First-principles data

compound & space group & system & method & remark & result \\
\hline
monoclinic La$_4$N$_2$Se$_3$ & C2/c, monoclinic & (101)-oriented surface, outermost layer N, subsurface LaSe, from the bulk band edges & r2SCAN+rVV10 & - & electron affinity (EA) 2.53 eV \\
triclinic Gd$_3$CuO$_6$ & P$\bar{1}$, triclinic & - & r2SCAN meta-GGA & - & magnetic moment per atom 0.00 μB/atom \\
trigonal InSiO$_3$ & P$\bar{3}$1m, trigonal & v$_\text{Si}$ & r2SCAN with HSE06 band edges & further charges may be stable & number of singly occupied orbitals in the +1 charge state 5; number of singly occupied orbitals in the 0 charge state 4; number of singly occupied orbitals in the -1 charge state 3; number of singly occupied orbitals in the -2 charge state 2; number of singly occupied orbitals in the -3 charge state 1; number of singly occupied orbitals in the -4 charge state 0.00 \\
Nb$_{0.5}$Sc$_{0.5}$B$_2$ & P6/mmm, hexagonal & random solid solution & r2SCAN meta-GGA & - & average Nb–B bond length 2.47 Å; average Sc–B bond length 2.47 Å \\
orthorhombic Sn$_3$GeO$_8$ & Immm, orthorhombic & Sn$_\text{i}$ & r2SCAN with HSE06 band edges & further charges may be stable & E(+4/+2) - E$_{VBM}$ 1.85 eV; E$_{CBM}$ - E(+4/+2) 1.03 eV; E(+2/+1) - E$_{VBM}$ 2.79 eV; E$_{CBM}$ - E(+2/+1) 0.08 eV; E(+1/0) - E$_{VBM}$ 2.85 eV; donor ionization energy (+1/0) 0.02 eV \\
monoclinic Bi$_3$PS$_3$ & P2$_1$/m, monoclinic & (001)-oriented surface, outermost layer S, subsurface Bi$_2$P & r2SCAN+rVV10 & - & direction-averaged surface stress (tensile positive) 0.0 N/m \\
Sr2GaAsSe5 & Cmc21 & (010) surface, ending in AsSe over Se, from the bulk band edges & HSE06 hybrid DFT & - & electron affinity (EA) 4.28 eV \\
monoclinic SrAl$_2$GeO$_6$ & C2/c, monoclinic & F$_\text{O}$, 8f site at (0.18, 0.02, 0.08), most favorable growth conditions for the defect & r2SCAN with HSE06 band edges & further charges may be stable & charge-state +1 formation energy (E$_F$ at the VB maximum) -1.91 eV; charge-state 0 formation energy (E$_F$ at the VB maximum) 2.38 eV; charge-state -1 formation energy (E$_F$ at the VB maximum) 8.21 eV \\
tetragonal YBi(PO$_4$)$_2$ & I$\bar{4}$m2, tetragonal & Y$_\text{i}$, at the chemical potential limit most favorable to the defect & r2SCAN with HSE06 band edges & - & formation energy (E$_F$ = E$_g$/2) 6.82 eV \\
monoclinic AuInS & P2$_1$/c, monoclinic & v$_\text{S}$ & r2SCAN with HSE06 band edges & further charges may be stable & E(+2/0) - E$_{VBM}$ 0.69 eV; E$_{CBM}$ - E(+2/0) 0.70 eV \\
zinc-blende SiGe & F-43m & C on Si's site next to Sb on Si's site, an ordered alloy & HSE06 hybrid DFT & C_Si–Sb_Si(+1) can rearrange into a lower defect; C_Si(0) can rearrange into a lower defect & E$_{bind}$ for Fermi energy at the valence band edge (energy cost of separating the pair) 0.08 eV; E$_{bind}$ for Fermi energy at mid-gap (energy cost of separating the pair) 0.08 eV; E$_{bind}$ for Fermi energy at the conduction band edge (energy cost of separating the pair) 0.08 eV; E$_{bind}$ for neutral defects (energy cost of separating the pair) 0.08 eV \\
tetragonal Hf$_4$NbC$_4$ & I4/m, tetragonal & (001)-oriented surface, outermost layer Hf$_4$NbC$_4$, subsurface Hf$_4$NbC$_4$ & r2SCAN meta-GGA & - & outward relaxation of surface Hf atoms relative to the slab center -0.08 Å; outward relaxation of surface C atoms relative to the slab center 0.04 Å; outward relaxation of surface Nb atoms relative to the slab center -0.14 Å \\
tetragonal Hf$_4$NiP & P4/mcc, tetragonal & (001)-oriented surface, outermost layer NiP, subsurface 4 Hf & r2SCAN meta-GGA & - & WF 4.31 eV \\
Cd$_{0.75}$Ag$_{0.25}$S & P6$_3$mc, hexagonal & random solid solution & r2SCAN+rVV10 & - & average Cd–S bond length 2.52 Å; average Ag–S bond length 2.47 Å \\
Ca$_{0.5}$Y$_{0.5}$VO$_3$ & Pnma, orthorhombic & random solid solution & r2SCAN+U & - & average Ca–O bond length 2.49 Å; average Y–O bond length 2.42 Å \\
bixbyite In$_2$O$_3$ & - & Mo$_\text{In}$–Hf$_\text{In}$ & PBE0 & - & E$_{bind}$ for Hf$_\text{In}^{•}$ + Mo$_\text{In}^{••}$ -> (Hf$_\text{In}$-Mo$_\text{In}$)$^{•••}$ (energy cost of separating the pair) -0.64 eV; E$_{bind}$ for Hf$_\text{In}^{•}$ + Mo$_\text{In}^{•}$ -> (Hf$_\text{In}$-Mo$_\text{In}$)$^{••}$ (energy cost of separating the pair) -0.30 eV \\
monoclinic HfO$_2$ & - & diffusion of the In$_\text{Hf}$-v$_\text{Hf}$ complex, 5- charge state & RPA+ on HSE06's orbitals & The guest and the vacancy have formal charges of one sign, so they may repel, and be kept together only by the definition; this method missed its lab check & barrier height for migration in the [0 0 1] direction 3.00 eV \\
rhombohedral KTlO$_2$ & R$\bar{3}$m, rhombohedral & K$_\text{Tl}$ & r2SCAN with HSE06 band edges & further charges may be stable & 0–0 transition energy for electron capture starting from charge state -1 0.88 eV; Franck–Condon shift for electron capture at charge -1 0.74 eV; mean phonon energy ħω for electron capture at q = -1 37 meV; lower-bound Huang-Rhys factor for capture of an electron by the defect with charge -1 19.8; classical electron capture barrier ΔE$_b$ (initial charge -1) 0.01 eV \\
monoclinic SrCa$_3$Cu & P2$_1$/m, monoclinic & (001)-oriented surface, outermost layer Sr, subsurface Ca & r2SCAN meta-GGA & - & direction-averaged surface stress (tensile positive) 0.0 N/m \\
monoclinic Na$_4$P$_4$O$_8$N$_4$H$_4$·2H$_2$O & C2/c, monoclinic & (100)-oriented surface, outermost layer half a layer of Na$_2$H$_2$, subsurface O, from the bulk band edges & HSE06 hybrid DFT & - & ionization potential (IP) 5.54 eV \\
HoZrSb & I4/mmm & neutral Sb vacancy, Sb-rich & r2SCAN+rVV10 & - & formation enthalpy 4.75 eV \\
monoclinic RbHSO$_4$ & Pc, monoclinic & Li$_\text{i}$ & r2SCAN with HSE06 band edges & further charges may be stable & E(+1/0) - E$_{VBM}$ 4.37 eV; donor ionization energy (+1/0) 3.00 eV \\
orthorhombic AuAlSe$_2$ & Ibam, orthorhombic & F$_\text{Se}$ & r2SCAN+rVV10 with HSE06 band edges & - & E(+1/-1) - E$_{VBM}$ 0.38 eV; E$_{CBM}$ - E(+1/-1) 1.66 eV \\
Cr$_{0.25}$Mn$_{0.75}$B$_4$ & Pnnm, orthorhombic & random solid solution & r2SCAN meta-GGA & - & average Cr–B bond length 2.16 Å; average Mn–B bond length 2.15 Å \\